Computed values

r2SCAN+rVV10 gives an orthorhombic (Pca2_1) ZrO2(001) ferroelectric capacitor with Ti-terminated TiN(111) electrodes at zero bias (8 cation planes thick, rock-salt TiN strained to fit the film, abrupt single-domain model, polarization counted from cubic fluorite, with 1 O added for each outermost cation at its top interface, polarized away from the top interface) (remark: not checked against measurements; includes any change in the interface's reconstruction) an O insertion energy at the stoichiometric interface (μO from O2 at 0 K, no correction applied) of -5.31 eV per O added.